formula; symmetry; system; functional; remark; result; experiment
Ti2ZnN MAX phase; -; Mo incorporated on the Zn sublattice (Mo_Zn), 1 in 8; DFT (PBEsol); -; substitution energy 1.05 eV; -
Nb3GeC; Cmcm; -; vdW-DF; -; electronic density of states near the Fermi level (within about 0.4 eV) 0.447 states/eV per atom; -
MnIr2Al4; R-3m; (0001) surface, 13.4 Å film; PBEsol+DMFT; -; "largest long-lived d-shell local moment in the paramagnetic state 3.146 Bohr magnetons; largest equal-time local magnetic moment of any d shell 3.357 Bohr magnetons"; -
Nb3B4; Immm; (010) surface, 8.2 Å film; HSE06 hybrid DFT; -; calculated VBM–CBM gap 0.00 eV; bulk Nb3B4 (Immm): band gap = 0 eV (metallic, no gap)
GdP5; P21/m; (001) surface, 5.2 Å film; DFT (PBEsol); doubtful: the cells may differ in a second way, such as a distortion that only some of them made, so their differences needn't come from the stated change; net magnetization 1.10 Bohr magnetons per atom; -
MgNiIn; Pnma; (010) surface, 10.7 Å film; HSE06 hybrid DFT; -; workfunction 3.90 eV; -
α-nickel(II) molybdate; C2/m; Cr incorporated on the Ni sublattice (Cr_Ni) (site 2 of 2), 1 in 4; r2SCAN meta-GGA; -; substitution energy -1.65 eV; -
Ba3Sr4; I4/mmm; (101) surface, 14.2 Å film; r2SCAN meta-GGA; -; "mean distance to the closest neighbouring atom 4.227 Å; film thickness t from the outermost nuclear positions 13.84 Å; closest atom–atom distance 4.110 Å"; -
KBaHgSb; F-43m; (110) surface, 5.8 Å film; DFT (PBEsol); -; E_vac − E_CBM 2.13 eV; -
InGa5Sb6; R3; neutral vacancy on the Sb sublattice (V_Sb) (site 2 of 4), 24-atom cell; HSE06 hybrid DFT; -; calculated E_gap (HOMO-LUMO) 0.000 eV; -
MnNi5; -; thin film exposing the (10-10) face, about 7 Å thick ({11-20} on the underlying hexagonal axes), with Co for the outermost Ni; HISS; -; "electronic density of states near the Fermi level (within about 0.2 eV) 0.249 states/eV per atom; spin polarization near the Fermi level -17.25 %; largest local magnetic moment (spin contribution) 3.964 Bohr magnetons"; -
MgTi5; P-6m2; (11-20) surface, 5.8 Å film; DFT-LDA; -; electronic density of states near the Fermi level (within about 0.2 eV) 1.425 states/eV per atom; -